Computed values

V₂SiN₂S₂ (P6̄m2, hexagonal), -2.4% biaxial strain parallel to (0001) by PBE (remark: without LO-TO splitting) -> highest zone-center phonon frequency 992 cm-1